Within PBEsol, MnFePtNi (space group Pmmm) ((001) plane strained biaxially by -1.6%) is found to have a computed electronic band gap of 0.00 eV.